Computed values

| Formula | Symmetry | Case | Functional | Remark | Result |
|---|---|---|---|---|---|
| In5GaP2As4 | P3m1 | Zn substituting for Ga, 1 in 4 | HSE06 hybrid DFT | - | calculated widest gap near the Fermi level 0.630 eV; calculated gap between filled and empty levels 0.000 eV |
| Mg₂InVO₆ | No. 146 | v_In[0] center, supercell of 40 atoms | HSE06 hybrid DFT | - | calculated gap between filled and empty levels 1.863 eV; net spin moment of the cell 3 μB; largest spin moment on one atom 0.631 μB |
| Ni3AgAl4 | R3m | (11-20) surface, 6.8 Å film | r2SCAN meta-GGA | - | density of states within about 0.2 eV of the Fermi level 0.554 states/eV per atom; spin polarisation near the Fermi level -41.26 %; largest spin moment on one atom 0.897 μB |
| Cd₂Hg₂Zn₄SeS₇ | No. 6 | - | PET-OMAD-S (machine-learned potential) | - | volume 22 Å³/atom |
| CaMg₅As₄ | No. 164 | - | HISS | - | electron effective mass 0.34 m_e |
| K2Li2SnTe4 | Fmm2 | (110) surface, 4.3 Å film | DFT (PBEsol) | - | electron affinity 3.7 eV |
| InSiS₃ | No. 162 | Sb_Si center, 1/6 substitution | TM | doubtful: it includes the strain energy of another functional's geometry | substitution energy 2.3 eV |
| La₂Ni₂GeSi | No. 99 | Cu_Si center, 1/4 substitution | DFT (PBEsol) | - | substitution energy 1.7 eV |
| NiGaO₃ | - | (001) thin film, ~9 Å thick ({0001} of the parent hexagonal lattice), outermost Ga replaced by In | HSE06 hybrid DFT | - | calculated band gap 1.8 eV |
| BaCa₂Au₂ | No. 139 | - | r2SCAN meta-GGA | - | density of states within about 0.2 eV of the Fermi level 0.591 states/eV per atom |
| Mg₄Pt₂PdAg(112̄0) slab | No. 166 | thickness t = 11.2 Å | HSE06 hybrid DFT | - | work function 4.1 eV |
| Al₄PAs₃ | No. 31 | V_As[0] center (site 3 of 3), 32-atom simulation cell, with respect to the elemental phases | DFT (PBEsol) | - | formation energy 3.7 eV |
| Sr2VInAl2S8 | P-42m | - | SCAN | - | magnetic moment 0.1 μB/atom |
| Ga₃Al₃NAs₅ | No. 6 | V_Ga[0] center (site 3 of 3), 24-atom simulation cell, with respect to the elemental phases | DFT (PBEsol) | - | formation energy 3.0 eV |
| TaNi(001) slab | No. 129 | thickness t = 17.3 Å | TM | - | density of states within about 0.2 eV of the Fermi level 0.719 states/eV per atom |
| HfCuSn | No. 186 | Zr_Hf center, 1/12 substitution | r2SCAN meta-GGA | - | substitution energy -0.4 eV |